| Crystal | Space group | System | Functional | Remark | Result |
|---|---|---|---|---|---|
| Bi₂GaSbTe₆ | Cm, monoclinic | - | rVV10 | - | volume 34.4 Å³/atom |
| MgPbSnS₃ | P3m1, trigonal | - | MACE-MPA-0 (machine-learned potential) | - | bulk modulus 56 GPa |
| Sc2YS | R-3m | - | SevenNet-l3i5 (machine-learned potential) | - | bulk modulus 55 GPa |
| Mg2Hf2SbAs | Cmcm | -0.5% biaxial strain in the (001) plane | r2SCAN+D3(BJ)-ATM | - | density of states within about 0.4 eV of the Fermi level 0.399 states/eV per atom; energy relative to the unstrained cell 0.699 meV/atom; mean in-plane stress, positive in tension -1.078 GPa |
| CrIr2Ge | Fm-3m | - | HSE06 hybrid DFT | doubtful: it includes the strain energy of another functional's geometry | formation energy -0.27 eV/atom |
| C₂H₁₂Ga₂N₂ | P2₁/c, monoclinic | - | PET-OMat-S+D3(BJ) (machine-learned potential) | - | volume 9.8 Å³/atom |
| C2H6N4Se2 | P21/c | at 3 GPa | rVV10 | doubtful: two programs disagree under rVV10 | hole mass (harmonic mean over directions) 1.252 m_e |
| Hf3VMoC5 | Cm | - | MS0 | - | density of states within about 0.2 eV of the Fermi level 0.294 states/eV per atom |